ordered Sn0.25Si0.75O2 (space group P3); HSE06 (remark: doubtful: the cell and its end members may not have kept one structure); mixing enthalpy with respect to P6322 SiO2 and P6322 SnO2 8.716 meV per atom
LaIr4B4 (space group P42/n), neutral B vacancy defect (Vac_B), 36-atom cell, from the pure elements; HSE06 (remark: doubtful: it includes the strain energy of another functional's geometry); formation energy 1.67 eV